DFT results

Mo adatom on porous free-standing graphene lacking one six-atom ring, the 6 dangling-bond edge atoms each capped by one H was studied in RPBE on r2SCAN+rVV10 geometries (remark: the same calculation in r2SCAN+rVV10 missed its lab check), where its transition-state energy for penetration relative to the free atom equals 2.01 eV and its saddle-point energy for permeation through the sheet, relative to an adatom on the pristine sheet equals 1.84 eV.